Simulation summary

With PET-OMat-S (machine-learned potential), we obtain for BiGe2LiO6 (P4/mmm, no. 123) (at 12 GPa) a lowest optical-branch frequency at the BZ center (negative for an imaginary mode) of -198.9 1/cm.